Simulation summary

[DFT-HSE06] Hf2Nb2Zn(110) [I4/mmm], d_slab = 9.4 Å: electronic density of states near the Fermi level (within about 0.2 eV) = 0.623 states/eV per atom